Formula, Space group, Functional, Bulk modulus [GPa]
TiZn2, P-62m, DFT-PBEsol, 120
CsIF, I4/mmm, PET-MAD-S 1.6 (machine-learned potential), 18